formula, symmetry, case, functional, result
BaSn3O4, P-62c, interstitial Ni, "the study of a defect (r2SCAN, against HSE06's band edges)", "E_f(defect) at EF = (EV + EC)/2 for the most favorable chemical potentials 2.00 eV; ΔEf of the interstitial (EF at mid-gap, μ of the pure element) 1.58 eV"
Bi6SbO12, #148, (14-50) surface, GGA-PBEsol, specific surface energy 0.44 J/m^2